{"compound": "OH-terminated amorphous HfO₂ (6.7 OH nm⁻²)", "system": "reaction O-H* + Si3H8 → O-SiH(SiH3)2* + H2, 1.19 nm² cell, gas at 10 Pa", "method": "transition-state theory on rev-vdW-DF2//r2SCAN+rVV10", "remark": "this method missed its lab check on sticking probabilities; one patch of a glass that a learned potential made", "kB T² d ln k/dT for the reaction from the adsorbed state at 250 °C [eV]": 0.91, "log10 k_fwd (k_fwd in s⁻¹, adsorbed reactant) at 250 °C": 2.2, "log10(k_rev/s⁻¹) at 250 °C": -5.1, "log10 of the reactive uptake coefficient at 250 °C": -9.6}
{"compound": "bare W-terminated WC(0001)", "system": "reaction Ru(EtCp)2 → C14H17Ru* + H* (by C-H scission; Ru(EtCp)2 = bis(ethylcyclopentadienyl)ruthenium) at a full inhibitor layer of (dimethylamino)trimethylsilane (bound by SiMe3(NMe2) → SiC4H12N* + CH3*; 1.1 per nm²), 0.88 nm² cell, gas at 10 Pa", "method": "transition-state theory on r2SCAN+rVV10", "remark": "not checked against measurements; an unconfirmed saddle; crowded by its periodic images; with estimated vibrations", "kB T² d ln k/dT for the reaction from the adsorbed state at 250 °C [eV]": 0.49, "lg(A/s⁻¹) for the forward reaction of the adsorbed reactant, T = 250 °C": 13.4, "log10 k_fwd (k_fwd in s⁻¹, adsorbed reactant) at 250 °C": 8.7}
{"compound": "hydroxylated m-ZrO₂(1̄11) surface (4.5 bridging OH/nm²)", "system": "reaction Zr(NMe2)4 → Zr(NMe2)3* + NMe2* (Zr(NMe2)4 = tetrakis(dimethylamido)zirconium) at a full inhibitor layer of butanethiol (bound by BuSH + OH* → C4H9S* + H2O; 3.0 per nm²), less one molecule per cell,, 1.33 nm² cell", "method": "r2SCAN+rVV10", "remark": "not checked against measurements; in the adsorbed product the ligand only bridges to the surface", "E(adsorbed products) − E(separated reactants) [eV]": -2.00}
{"compound": "Ge(100)-(2×1):H with one H per dimer atom", "system": "reaction MoO2Cl2 → MoO2Cl* + Cl*, 1.28 nm² cell, gas at 10 Pa", "method": "transition-state theory on optB88-vdW//r2SCAN+rVV10", "remark": "r2SCAN+rVV10 missed its lab check on sticking probabilities; a lower path may exist; the product can fall back, so it assumes a further step that takes 1 s; with estimated vibrations", "lg(r_net / s⁻¹) per site, competing pathways excluded, T = 150 °C": -13.7, "lg(r_net / s⁻¹) per site, competing pathways excluded, T = 250 °C": -13.5, "lg(r_net / s⁻¹) per site, competing pathways excluded, T = 350 °C": -13.5, "lg(r_net / s⁻¹) per site, competing pathways excluded, T = 450 °C": -13.4}
{"compound": "wurtzite-type CoO(0001) surface with a bridging OH coverage of 5.7 nm⁻² (model of the native oxide of Co)", "system": "tetrakis(dimethylamido)hafnium adsorbed on a full inhibitor layer of (dimethylamino)trimethylsilane (bound by SiMe3(NMe2) + H* → SiC3H9* + C2H7N; 2.8 per nm²), 1.40 nm² cell, gas at 10 Pa", "method": "transition-state theory on HSE06-D3(BJ)//r2SCAN+rVV10", "remark": "not checked against measurements; with estimated vibrations", "log10 of the equilibrium fractional coverage by the intact molecule at 250 °C, ignoring reactions": -9.9}
{"compound": "amorphous Si3N4 with 4.3 NH2 and 4.3 NH per nm², carrying the product of N-H* + Ru(acac)2(CO)2 → N-Ru(acac)(CO)2* + Hacac", "system": "reaction Ru(acac)(CO)2* + H2 → RuH(CO)2* + Hacac, 2.33 nm² cell, gas at 10 Pa", "method": "transition-state theory on HSE06-D3(BJ)//r2SCAN+rVV10", "remark": "not checked against measurements; its edge-sharing tetrahedra may be unusually reactive; one patch of a glass that a learned potential made; the precursor's own reaction is doubtful; the slab has a lower form", "kB T² d ln k/dT for the reaction from the adsorbed state at 250 °C [eV]": 0.97, "log10 k_fwd (k_fwd in s⁻¹, adsorbed reactant) at 250 °C": 3.2, "log10(k_rev/s⁻¹) at 250 °C": 6.3, "log10 of the reactive uptake coefficient at 250 °C": -8.9}
{"compound": "amorphous SiO2 with 4.1 OH per nm²", "system": "reaction O-[C10H23Si]* + Hf(NMe2)4 → O-Hf(NMe2)3* + [C10H23Si]NMe2 (Hf(NMe2)4 = tetrakis(dimethylamido)hafnium) at a full inhibitor layer of (dimethylamino)dimethyl(octyl)silane (bound by SiMe2(nOct)(NMe2) + H* → SiC10H23* + C2H7N; 2.8 per nm²), 1.45 nm² cell, gas at 10 Pa", "method": "transition-state theory on ωB97M-V//r2SCAN+rVV10", "remark": "not checked against measurements; one patch of a glass that a learned potential made; the slab has a lower form; with estimated vibrations", "lg(r_net / s⁻¹) per site, competing pathways excluded, T = 150 °C": -23.5, "lg(r_net / s⁻¹) per site, competing pathways excluded, T = 250 °C": -20.1, "lg(r_net / s⁻¹) per site, competing pathways excluded, T = 350 °C": -17.7}
{"compound": "clean W(110)", "system": "reaction [C8H17O3P]H* + HfCl4 → [C8H17O3P]HfCl3* + HCl at a full inhibitor layer of octylphosphonic acid (bound by OctPO3H2 → PC8H18O3* + ½ H2; 5.4 per nm²), less one molecule per cell,, 1.48 nm² cell", "method": "optB88-vdW//r2SCAN+rVV10", "remark": "not checked against measurements; the reference layer relaxed to a lower form; the top may be a constrained point on the way into the layer", "saddle-point energy relative to the isolated reactants [eV]": 2.77}
{"compound": "clean Ru(0001)", "system": "reaction Ru(acac)3 → Ru(acac)2* + acac* (Ru(acac)3 = tris(acetylacetonato)ruthenium) at a full inhibitor layer of acetic acid (bound by AcOH → C2H3O2* + ½ H2; 7.6 per nm²), less one molecule per cell,, 1.57 nm² cell, gas at 10 Pa", "method": "transition-state theory on optB88-vdW//r2SCAN+rVV10", "remark": "not checked against measurements; a surface atom is drawn up, over an unknown barrier; from a constrained structure, not a true saddle; the final products' energy is unknown; with estimated vibrations", "lg(r_net / s⁻¹) per site, competing pathways excluded, T = 150 °C": -63.4, "lg(r_net / s⁻¹) per site, competing pathways excluded, T = 250 °C": -52.6, "lg(r_net / s⁻¹) per site, competing pathways excluded, T = 350 °C": -45.3}
{"compound": "Si₀.₅Ge₀.₅(100)-(2×1) with the dangling bond of each dimer atom saturated by one H", "system": "reaction Si-H* + RuO4 → Si-(RuO4·H)*, 1.22 nm² cell", "method": "rev-vdW-DF2//r2SCAN+rVV10", "remark": "not checked against measurements; one random arrangement of the alloy", "E(adsorbed products) − E(separated reactants) [eV]": -2.55}
{"compound": "clean Cu(111)", "system": "reaction Ru(tmm)(CO)3 → Ru(CO)3* + tmm* (Ru(tmm)(CO)3 = tricarbonyl(trimethylenemethane)ruthenium) at a full inhibitor layer of butanoic acid (bound by nPrCOOH → C4H7O2* + ½ H2; 6.1 per nm²), less one molecule per cell,, 1.48 nm² cell, gas at 10 Pa", "method": "transition-state theory on r2SCAN+rVV10", "remark": "not checked against measurements; an unconfirmed saddle; the inhibitors move aside, over an unknown barrier; with estimated vibrations", "kB T² d ln k/dT for the reaction from the adsorbed state at 250 °C [eV]": 1.98, "lg(A/s⁻¹) for the forward reaction of the adsorbed reactant, T = 250 °C": 13.3, "log10 k_fwd (k_fwd in s⁻¹, adsorbed reactant) at 250 °C": -5.8, "log10(k_rev/s⁻¹) at 250 °C": 5.7, "log10 of the forward turnover frequency in s⁻¹ at 250 °C, neglecting the reverse reaction": -15.5}
{"compound": "bare TiN(100)", "system": "reaction ZnEt2 → ZnEt* + Et* (ZnEt2 = diethylzinc) at a full inhibitor layer of aniline (bound by aniline → C6H6N* + ½ H2; 4.5 per nm²), less one molecule per cell,, 1.78 nm² cell", "method": "optB88-vdW//r2SCAN+rVV10", "remark": "not checked against measurements", "saddle-point energy relative to the isolated reactants [eV]": -0.26, "ΔETS = ETS(with inhibitor) − ETS(without inhibitor), best site on each surface [eV]": -0.42, "E(adsorbed products) − E(separated reactants) [eV]": -0.66}
{"compound": "amorphous MoO3 with 4.1 OH per nm² (a model of molybdenum's native oxide)", "system": "reaction O-H* + Ru(PhEt)(Et-chd) → O-Ru(PhEt)(Et-chd·H)* (Ru(PhEt)(Et-chd) = (1-ethyl-1,4-cyclohexadiene)(ethylbenzene)ruthenium), 1.46 nm² cell", "method": "r2SCAN+rVV10", "remark": "not checked against measurements; one patch of a glass that a learned potential made", "ΔE_rxn (separated reactants → adsorbed products, surface annealed) [eV]": -1.80}
{"compound": "bare Mo(110)", "system": "Mo(CO)6 adsorbed on a full inhibitor layer of octylphosphonic acid (bound by OctPO3H2 → PC8H18O3* + ½ H2; 5.9 per nm²), 1.54 nm² cell", "method": "transition-state theory on optB88-vdW//r2SCAN+rVV10", "remark": "not checked against measurements; with estimated vibrations", "lg(k_des/s⁻¹), molecular desorption, T = 150 °C": 11.9, "lg(k_des/s⁻¹), molecular desorption, T = 250 °C": 12.8}
{"compound": "AlN(0001) surface (3/4 ML NH₂ + 1/4 ML NH₃ atop Al) bearing N-MoO₂Br* formed from N-H* and MoO₂Br₂ with release of HBr", "system": "reaction MoO2Br* + H2 → MoHOBr(OH)*, 1.00 nm² cell, gas at 10 Pa", "method": "transition-state theory on HSE06-D3(BJ)//r2SCAN+rVV10", "remark": "not checked against measurements; the adsorbed and transition states count from slightly different forms of the surface; the polar slab has an unscreened field; the precursor's own reaction is doubtful; the product can fall back, so it assumes a further step that takes 1 s; the reference surface relaxed to a lower form; with estimated vibrations", "lg(r_net / s⁻¹) per site, competing pathways excluded, T = 150 °C": -18.7, "lg(r_net / s⁻¹) per site, competing pathways excluded, T = 250 °C": -17.0, "lg(r_net / s⁻¹) per site, competing pathways excluded, T = 350 °C": -15.9, "lg(r_net / s⁻¹) per site, competing pathways excluded, T = 450 °C": -15.1}
{"compound": "amorphous Ta₂O₅ surface with 4.7 OH per nm², after ligand-exchange chemisorption O-H* + Ru(dmpd)2 → O-Ru(dmpd)* + Hdmpd", "system": "reaction Ru(dmpd)* + H2 → RuH* + Hdmpd, 1.27 nm² cell, gas at 10 Pa", "method": "transition-state theory on rev-vdW-DF2//r2SCAN+rVV10", "remark": "not checked against measurements; one patch of a glass that a learned potential made; the precursor's own reaction is doubtful; the product can fall back, so it assumes a further step that takes 1 s; the reference surface relaxed to a lower form; the saddle covers only part of the step; the slab has a lower form", "lg(r_net / s⁻¹) per site, competing pathways excluded, T = 150 °C": -10.4, "lg(r_net / s⁻¹) per site, competing pathways excluded, T = 250 °C": -10.6, "lg(r_net / s⁻¹) per site, competing pathways excluded, T = 350 °C": -10.7, "lg(r_net / s⁻¹) per site, competing pathways excluded, T = 450 °C": -10.7}
{"compound": "NH₂/H-terminated Si(100)-(2×1) (one of each per dimer, all NH₂ on the same side of the dimer row)", "system": "bis(cyclopentadienyl)ruthenium adsorbed, 1.18 nm² cell", "method": "transition-state theory on optB88-vdW//r2SCAN+rVV10", "remark": "not checked against measurements", "Arrhenius parameter Ea of molecular desorption at 250 °C [eV]": 0.66, "lg(k_des/s⁻¹), molecular desorption, T = 150 °C": 8.6, "lg(k_des/s⁻¹), molecular desorption, T = 250 °C": 10.1, "lg(k_des/s⁻¹), molecular desorption, T = 350 °C": 11.1, "lg(k_des/s⁻¹), molecular desorption, T = 450 °C": 11.8}
{"compound": "clean Pt(111)", "system": "reaction MoO2Cl2 → MoO2Cl* + Cl* at a full inhibitor layer of acetic acid (bound by AcOH → C2H3O2* + ½ H2; 7.2 per nm²), less one molecule per cell,, 1.67 nm² cell, gas at 10 Pa", "method": "transition-state theory on r2SCAN+rVV10", "remark": "not checked against measurements; an inhibitor lifts off the surface, over an unknown barrier; from a constrained structure, not a true saddle; includes a rearrangement of the surface; the inhibitors move aside, over an unknown barrier; the top may be a constrained point on the way into the layer; with estimated vibrations", "kB T² d ln k/dT for the reaction from the adsorbed state at 400 °C [eV]": 0.28, "lg(A/s⁻¹) for the forward reaction of the adsorbed reactant, T = 400 °C": 12.6, "log10 k_fwd (k_fwd in s⁻¹, adsorbed reactant) at 400 °C": 10.5, "log10(k_rev/s⁻¹) at 400 °C": 10.1, "log10 of the forward turnover frequency in s⁻¹ at 400 °C, neglecting the reverse reaction": 2.7}
{"compound": "clean Co(0001)", "system": "reaction C2H3O2* + H2 → AcOH + H* at a full inhibitor layer of acetic acid (bound by AcOH → C2H3O2* + ½ H2; 6.8 per nm²), 1.47 nm² cell", "method": "optB88-vdW//r2SCAN+rVV10", "remark": "r2SCAN+rVV10 missed its lab check on layers' densities and losses", "saddle-point energy relative to the isolated reactants [eV]": 0.41, "largest barrier from any local minimum along the path [eV]": 0.36, "E(adsorbed products) − E(separated reactants) [eV]": -0.11}
{"compound": "clean (100)-oriented TiC surface", "system": "reaction [C4H9S]* + Ru(tmm)(CO)3 → [C4H9S]Ru(tmm)(CO)2* + CO (Ru(tmm)(CO)3 = tricarbonyl(trimethylenemethane)ruthenium) at a full inhibitor layer of butanethiol (bound by BuSH → C4H9S* + H*; 2.5 per nm²), 1.21 nm² cell", "method": "rev-vdW-DF2//r2SCAN+rVV10", "remark": "not checked against measurements; a spectator ligand has slipped on or left its metal; from a constrained structure, not a true saddle", "saddle-point energy relative to the isolated reactants [eV]": 1.38, "activation barrier from the adsorbed state [eV]": 1.91}
{"compound": "La₂O₃(0001) (hexagonal, hydroxylated, 10.0 OH/nm²)", "system": "tetrakis(dimethylamido)hafnium adsorbed on a full inhibitor layer of aniline (bound by aniline + OH* → C6H6N* + H2O; 3.3 per nm²), 1.20 nm² cell, gas at 10 Pa", "method": "transition-state theory on HSE06-D3(BJ)//r2SCAN+rVV10", "remark": "not checked against measurements; the slab has a lower form; the surface has many forms, and lower ones may exist; with estimated vibrations", "log10 of the equilibrium fractional coverage by the intact molecule at 250 °C, ignoring reactions": -7.9}
{"compound": "amorphous WO3 with 4.1 OH per nm² (a model of tungsten's native oxide)", "system": "reaction MoCl5 → MoCl4* + Cl* at a full inhibitor layer of ethanol (bound by EtOH + OH* → C2H5O* + H2O; 3.4 per nm²), 1.46 nm² cell, gas at 10 Pa", "method": "transition-state theory on rev-vdW-DF2//r2SCAN+rVV10", "remark": "not checked against measurements; one patch of a glass that a learned potential made; the product can fall back, so it assumes a further step that takes 1 s; with estimated vibrations", "lg(r_net / s⁻¹) per site, competing pathways excluded, T = 250 °C": -4.7, "lg(r_net / s⁻¹) per site, competing pathways excluded, T = 400 °C": -6.6, "lg(r_net / s⁻¹) per site, competing pathways excluded, T = 550 °C": -7.9}
{"compound": "a-Si₃N₄ with 4.3×10¹⁴ cm⁻² NH₂ and 4.3×10¹⁴ cm⁻² NH versus a-SiO₂ with 4.1×10¹⁴ cm⁻² OH", "system": "initial uptake of bis(acetylacetonato)dicarbonylruthenium with no inhibitor, precursor at 10 Pa", "method": "transition-state theory on r2SCAN+rVV10 (no better than guessing on published processes)", "remark": "this method missed its lab check on sticking probabilities; first steps on ideal surfaces, not a film's selectivity; one patch of a glass that a learned potential made; the slab has a lower form; this approach missed its lab check on selectivity; uptake on Si3N4 may be too low; uptake on SiO2 is rough", "lg of the rate of uptake on Si₃N₄ divided by the rate of uptake on SiO₂, T = 250 °C": -0.3, "lg of the rate of uptake on Si₃N₄ divided by the rate of uptake on SiO₂, T = 350 °C": -0.5}
{"compound": "amorphous TiO₂ surface with 4.1 OH per nm², after ligand-exchange chemisorption O-H* + Ru(dmpd)2 → O-Ru(dmpd)* + Hdmpd", "system": "H2 adsorbed, 1.46 nm² cell", "method": "r2SCAN+rVV10", "remark": "one patch of a glass that a learned potential made; the precursor's own reaction is doubtful", "shortest H–Ru distance between the molecule and the surface (H in the molecule, Ru in the surface) [Å]": 1.77, "maximum H-H bond elongation in the molecule upon adsorption [%]": 12, "total Bader charge of the adsorbed molecule [e]": 0.03}